Task: estimate the r²SCAN molecular dynamics result for the recoil ejection of Br from the surface of initially clean amorphous HfO<sub>2</sub> in which O is replaced by 2 Br, 0.8 per square nanometre (kick along the outward normal to the Br atom, which has 2 Br-Hf bonds to the surface and lies 0.40 Å below the highest atom, 1.19 nm² cell at 0 K, one trajectory after a recoil of 6.696 eV) (remark: the fragment may still share charge with the slab where its flight was stopped; a learned potential made the glass).
Answer: magnetic moment within the Br's atomic spheres (at 14.34 fs) 0.00 μB, magnetic moment within the Br's atomic spheres (at 26.45 fs) 0.00 μB, magnetic moment within the Br's atomic spheres (at 42.26 fs) 0.00 μB, magnetic moment within the Br's atomic spheres (at 59.65 fs) 0.00 μB, magnetic moment within the Br's atomic spheres (at 77.65 fs) 0.00 μB and magnetic moment within the Br's atomic spheres (at 95.65 fs) 0.00 μB